Simulation summary

crystal	symmetry	system	method	remark	result
hexagonal ordered In<sub>0.5</sub>Ga<sub>0.5</sub>Te	P-6m2	-	r2SCAN+D3(BJ)-ATM	-	volume per atom 33 Å³ per atom
In4Ga3P6As	Cm	+3.38% shear strain between [010] and [100]	DFT (PBEsol)	-	strain-induced change in total energy 4.023 meV per atom; shearing stress 1.631 GPa
orthorhombic ZnPbPAs	I2<sub>1</sub>2<sub>1</sub>2<sub>1</sub>	-	DFT (LDA)	-	volume per atom 25 Å³ per atom
orthorhombic MgW	Cmmm	-3% (010) biaxial strain	DFT (PBEsol)	without LO-TO splitting	maximum zone-center phonon frequency (no LO-TO splitting) 337 cm⁻¹
trigonal Ni<sub>2</sub>OTe	P3m1	constrained to the Mn<sub>2</sub>OTe lattice	DFT (PBE)	doubtful	average Fermi velocity 1.770 10⁵ m/s; highest spin moment of any atom 1.090 μB
orthorhombic TaVN<sub>2</sub>	Pmm2	-	DFT (PBE)	-	formation energy from the elements -1.1 eV atom⁻¹
rhombohedral TiV<sub>3</sub>O<sub>6</sub>	R3	+1% (0001) biaxial strain	DFT (PBE)	-	net magnetization 0.1 μB/atom
WMoO6	P4mm	-	DFT (PBE)	-	lattice parameter a 5.312 Å; c-axis length 4.094 Å; mass per unit volume 5.402 g/cm3; average distance from each atom to its closest neighbor 1.812 Å
tetragonal KNi<sub>2</sub>Se<sub>2</sub>	I4/mmm	-	DFT (PBEsol)	-	minimum optical phonon frequency ω<sub>min</sub> at the Γ point (imaginary modes negative) 50.80 cm⁻¹
cubic TaAl<sub>12</sub>	Im-3	-	SevenNet-0 (machine-learned potential)	-	minimum optical phonon frequency ω<sub>min</sub> at the Γ point (imaginary modes negative) 112.3 cm⁻¹
orthorhombic Ag<sub>3</sub>Cu<sub>3</sub>Sn<sub>2</sub>	Amm2	(001) plane strained biaxially by +1.6%, remaining dimensions unchanged	DFT (PBEsol)	doubtful	strain-induced change in total energy 5.808 meV per atom
orthorhombic Hf<sub>4</sub>Ta<sub>3</sub>	Imm2	at 6 GPa	DFT (LDA)	-	distance from hafnium to the furthest atom in its first coordination sphere 3.090 Å; volumetric strain -3.748 %